{"formula": "La4Se3SCl4", "sg": "Pm", "case": "+2.4% (001) biaxial strain", "xc": "DFT-PBEsol", "remark": "doubtful", "average ε_∞": 7.004, "static refractive index n(0) averaged over directions": 2.647}